Computed values

Q: What does MACE-MPA-0 (machine-learned potential) give for alpha-cadmium sulfate [Pmn2$_1$] (uniaxial [001] strain of -3%)?
A: The strain energy is 2.175 meV/atom and the σ$_{uniaxial}$ (tensile > 0) is -1.861 GPa.

Measurements on SrAl4 (I4/mmm) find a = 4.46 Å (BaAl4 type (D1_3), X-ray diffraction) and a density of 2.948 g/cm³ (X-ray density).
Task: estimate the PBEsol result for SrAl4 [I4/mmm].
Answer: lattice parameter a 4.410 Å, c-axis length 11.19 Å, ρ 2.984 g/cm3 and nearest-neighbor distance averaged over all atoms 2.779 Å